Calculated properties

Within r2SCAN+rVV10 shifted to the HSE06 gap, Ca(H$_{2}$SO$_{4}$)$_{2}$(HSO$_{4}$)$_{2}$ (space group P$\bar{1}$, no. 2) is found to have a refractive index at 589 nm (at 49° from c) of 1.50, a refractive index at 589 nm (at 8° from b) of 1.55 and a refractive index at 589 nm (at 36° from a) of 1.57.
CoPdO$_{2}$ delafossite was studied in r2SCAN+U, where its mean Bader charge (Co) equals 1.51 e, its mean Bader charge (Pd) equals 0.49 e and its mean Bader charge (O) equals -1.00 e.
Rb$_{2}$Mg$_{5}$P$_{4}$ (space group Cmcm, no. 63) was studied in r²SCAN, where its mean Bader charge (Rb) equals 0.75 e, its mean Bader charge (Mg) equals 1.60 e and its mean Bader charge (P) equals -2.37 e.
Within r²SCAN, LaNi2Ga2 (space group I4/mmm) is found to have a colour CIELAB (L*) of 73, a colour CIELAB (a*) of 5, a colour CIELAB (b*) of -2 and a colour CIELAB (C*) of 5.